Formula & Symmetry & Case & Functional & Remark & Result \\
\hline
LaV$_2$Ir$_2$ & I4/mmm, #139 & - & DFT-r2SCAN & - & principal EFG component V$_{zz}$ at the Ir site -22.7 ×10²¹ V/m²; η$_Q$(Ir) 0.00; Ir quadrupolar coupling constant C$_Q$ (absolute value) 448 MHz; highest nuclear quadrupole resonance frequency of iridium 224 MHz \\
Ti$_8$IrSn$_2$ & Immm, #71 & Mössbauer hyperfine parameters of 193Ir & DFT-r2SCAN & - & quadrupolar splitting for Ir 4.07 mm/s; principal EFG component V$_{zz}$ at the Ir site 26.3 ×10²¹ V/m²; η$_Q$(Ir) 0.11 \\
Ag2Ni(BO3)2 & C2/m & - & r2SCAN+U shifted to the HSE06 gap & - & direct-transition absorption coefficient α(589 nm) 57 per μm \\
NaBr$_2$Cl$_6$ & C2/c, #15 & - & r2SCAN+rVV10 & - & energy above the hull (EAH) 85 meV/atom; cohesive energy 1.85 eV per atom; density ρ 2.40 g/cm^3 \\
La$_2$AgAu$_2$ & P4/mbm, #127 & - & DFT-r2SCAN & - & principal EFG component V$_{zz}$ at the Au site 19.1 ×10²¹ V/m²; η$_Q$(Au) 0.07; Au quadrupolar coupling constant C$_Q$ (absolute value) 252 MHz; highest nuclear quadrupole resonance frequency of gold 126 MHz \\
stannite Ag$_2$CdGeSe$_4$ & - & - & GW (G0W0@HSE06) & - & calculated energy band gap 1.3 eV \\
CrNiIr$_2$ & I4/mmm, #139 & - & r2SCAN with spin–orbit coupling & - & orbital moment μ$_L$ of Cr for spins parallel to the c axis 0.010 μB; orbital moment μ$_L$ of Ir for spins parallel to the c axis 0.121 μB; orbital contribution to the Ni magnetic moment with spins oriented along the a axis 0.031 μB; orbital contribution to the Ir magnetic moment with spins oriented along the a axis 0.114 μB \\
orthorhombic RuSb$_2$(101)/cubic PbS(100) stack & - & - & r2SCAN+rVV10 with HSE06 band edges & this method missed its lab check & CBO (RuSb$_2$ − PbS) 0.52 eV \\